Ti(N(CH3)2)N adsorbed on N/Ti-terminated TiN(100) | rev-vdW-DF2 (remark: this method missed its lab check) | E_form using solid Ti and CH4, NH3 and H2 gases as references: 1.00 eV